Computed values

formula	symmetry	system	method	remark	quadrupole coupling eQVzz/h of ¹¹B [MHz]
BN	F-43m, No. 216	chromium-on-boron substitution, charge -1, spin 2, about Cs symmetry, nucleus: B with 4 N at 1.50 to 1.59 Å, 2.59 Å from the atom with the most spin	r²SCAN on HSE06 geometries	the sign means little, as η is near 1	-0.54